Calculated properties

Pb substituting for Bi in Y3Sc3RuBi2 (P31m) (1 in 6) was studied in PBEsol, where its substitution energy equals 0.54 eV.
La3NdS4F4 (I4mm) was studied in HSE06, where its calculated band gap equals 2.26 eV.
Zr-site Ta (TaZr) in PdSiZr (Pnma) (1 out of 8) was studied in HSE06, where its substitution energy equals 1.31 eV.
Within PBEsol, As substituting for Se in Hg4S2SeTe (Pmm2) (1 in 4) is found to have a substitution energy of 1.07 eV.
Within BEEF-vdW, AuCoHf2 (P2_1/m) is found to have a density of states within about 0.4 eV of the Fermi level of 0.629 states/eV per atom.
Within HSE06, a (101)-oriented Hf2Ni surface (I4/mcm) (t_film = 10.0 Å) is found to have a calculated band gap of 0.00 eV. Experimentally, bulk Hf2Ni (C16, I4/mcm) has a band gap of 0 eV (a metal, no gap).
Bi-site Mo (MoBi) (site 2 of 2) in triclinic bismuth tantalate (1 out of 4) was studied in AM05, where its net spin moment of the cell equals 3 μB and its largest spin moment on one atom equals 2.389 μB.
Al3Cd2InO8 (R-3m) was studied in MACE-MPA-0 (machine-learned potential), where its formation energy equals -2.31 eV/atom.
a (11-20)-oriented CoPt3 surface (R-3m) (t_film = 8.2 Å) was studied in SOGGA, where its magnetic moment equals 0.76 μB/atom.
Within MS0, Ni5Ta2 (Ibam) is found to have a density of states within about 0.4 eV of the Fermi level of 0.818 states/eV per atom.
Within TM, a (100)-oriented CrO4Pd surface (Cmmm) (t_film = 9.4 Å) is found to have a calculated band gap of 0.00 eV.
Within r2SCAN, Sc-site Mg (MgSc) (14-fold site) in PdSc2 (Fd-3m) (1 out of 16) is found to have a substitution energy of 0.31 eV.
Within HSE06, the (100) surface of BaPt2GeBi (P21/m) (19.1 Å film) is found to have a calculated band gap of 0.00 eV.
Within r2SCAN, RhSi2Ti2 (C2/m) is found to have a density of states within about 0.2 eV of the Fermi level of 0.642 states/eV per atom.
Within HSE06, a (001)-oriented C2UW surface (Pnma) (t_film = 16.5 Å) is found to have a density of states within about 0.2 eV of the Fermi level of 0.422 states/eV per atom.
A neutral H vacancy (VH) in Cs2H2Pd (Pnnm) (30-atom supercell) was studied in HSE06, where its calculated widest gap near the Fermi level equals 1.158 eV, its calculated gap between filled and empty levels equals 1.158 eV and its net spin moment of the cell equals 1 μB.
Within r2SCAN, the (110) surface of MnP-type WP (Pnma) (7.0 Å film) is found to have a density of states within about 0.2 eV of the Fermi level of 0.449 states/eV per atom.
InNY2 (Cmcm) was studied in LDA, where its density of states within about 0.2 eV of the Fermi level equals 0.668 states/eV per atom.
Neutral O at an interstitial site (O_i) in AgBi2Pd9 (P4/mmm) (24-atom supercell) was studied in r2SCAN, where its largest shift of a host atom equals 0.288 Å.
Within HSE06, Mn substituting for Cd (site 1 of 5) in Cd5HgS3Se3 (P3m1) (1 in 15) (remark: doubtful: it includes the strain energy of another functional's geometry) is found to have a substitution energy of -0.66 eV.
Pd4Au3Sn2 (C2/m) was studied in HSE06 (remark: doubtful: it includes the strain energy of another functional's geometry), where its formation energy equals -0.45 eV/atom.
Within LDA, a (11-20)-oriented InSbSn surface (R3m) (t_film = 4.2 Å) (remark: doubtful: it includes the strain energy of another functional's geometry) is found to have a surface energy of 0.49 J/m2.
a (11-20)-oriented O6Pb3Sn surface (R-3) (t_film = 11.9 Å) was studied in HSE06, where its ionization potential equals 5.73 eV.
The (0001) surface of Pt2Cu (R-3m) (13.2 Å film) was studied in BEEF-vdW (remark: doubtful: it includes the strain energy of another functional's geometry), where its surface energy equals 0.95 J/m2.
Within r²SCAN+rVV10, Se-site Cl (ClSe) in Pb4SSeTe2 (R-3m) (1 out of 4) (remark: doubtful) is found to have a substitution energy of -0.14 eV.
a (100)-oriented CeOsSi3 surface (I4mm) (t_film = 12.5 Å) was studied in PBEsol, where its density of states within about 0.2 eV of the Fermi level equals 1.150 states/eV per atom.
a (001)-oriented SnTe3 surface (P4/nmm) (t_film = 12.9 Å) was studied in HSE06 (remark: doubtful), where its density of states within about 0.2 eV of the Fermi level equals 0.432 states/eV per atom.
Within r²SCAN+D3(BJ)-ATM, the neutral Rh self-interstitial (Rh_i) in Ir2La6RhRu (R3) (30-atom supercell) is found to have a density of states within about 0.4 eV of the Fermi level of 0.494 states/eV per atom.
Within r2SCAN, a neutral Y vacancy (VY) in yttrium nickel borocarbide (I4/mmm) (30-atom supercell) is found to have a density of states within about 0.4 eV of the Fermi level of 0.319 states/eV per atom.
Within r²SCAN+D3(BJ), a neutral Hf vacancy (VHf) in Hf6In2N (Fm-3m) (36-atom supercell) is found to have a density of states within about 0.4 eV of the Fermi level of 0.744 states/eV per atom.
CoPd2Ni (R3m) was studied in r2SCAN, where its formation energy equals 0.06 eV/atom.
Within r2SCAN, Te-site B (BTe) in A15 Nb3Te (1 out of 8) is found to have a substitution energy of 1.56 eV.